Computed values

Within DFT-r2SCAN, Al substituting for Si (site 8 of 8) in HfTi7Si8 (Pm) (3.12% Al) is found to have a lattice constant a of 8.254 Å, a lattice constant b of 3.655 Å, a lattice constant c of 8.292 Å, a mean distance from the doped site to its 9 nearest neighbours of 2.636 Å and a change in volume per atom of 0.408 %.

yttrium monoaluminate (R-3) was studied in DFT-PBEsol, where its lattice constant a equals 5.206 Å, its lattice constant c equals 14.30 Å, its density equals 4.863 g/cm³, its mean distance to the nearest neighbour equals 1.967 Å and its mean distance from Al to its 6 nearest neighbours equals 1.951 Å. In experiments on YAlO3 (Pnma), the density is 5.37 g/cm³ (298 K, Ce-activated).

CaHBr (P4/nmm) was studied in PBE+D3(BJ), where its lattice constant a equals 3.824 Å, its lattice constant c equals 7.778 Å, its density equals 3.532 g/cm³, its mean distance to the nearest neighbour equals 2.532 Å and its mean spacing of the layers equals 7.778 Å. Measurements on CaHBr (P4/nmm) find a = 3.85, c = 7.859 Å (PbFCl type) and a density of 3.38 g/cm³ (PbClF type, 298 K).

Aluminum-site zinc (ZnAl) (next to 8 Al and 4 Ta) in intermetallic Ta3Al5 (P4/mmm) (1 out of 20) was studied in DFT-PBEsol, where its lattice constant a equals 3.936 Å, its lattice constant c equals 8.257 Å, its mean distance from the doped site to its 12 nearest neighbours equals 2.828 Å and its change in volume per atom equals -0.272 %.

Within DFT-PBEsol, nitrogen-site oxygen (ON) (site 4 of 4) in alpha-trisilicon tetranitride (1 out of 16) is found to have a lattice constant a of 7.801 Å, a lattice constant c of 5.636 Å, a mean distance from the doped site to its 3 nearest neighbours of 1.803 Å and a change in volume per atom of 0.691 %.

Within PBE+D3(BJ), selenium-site bromine (BrSe) in silicon(IV) selenide (C2/c) (1 out of 24) is found to have a lattice constant a of 11.21 Å, a lattice constant b of 5.783 Å, a lattice constant c of 5.839 Å, a mean distance from the doped site to its 2 nearest neighbours of 2.490 Å and a change in volume per atom of -0.437 %.

Within DFT-PBEsol, Cl substituting for O (next to 1 Ta and 2 V) in TaVO4 (Cmmm) (12.5% Cl) (remark: doubtful: the cells may differ in a second way, such as a distortion that only some of them made, so their differences needn't come from the stated change) is found to have a lattice constant a of 7.135 Å, a lattice constant b of 6.515 Å, a lattice constant c of 2.994 Å, a mean distance from the doped site to its 3 nearest neighbours of 2.443 Å and a change in volume per atom of 6.739 %.

the tungsten titanium silicide WTi3Si4 (Pmm2) was studied in DFT-PBE, where its lattice constant a equals 2.992 Å, its lattice constant b equals 8.170 Å and its lattice constant c equals 4.881 Å.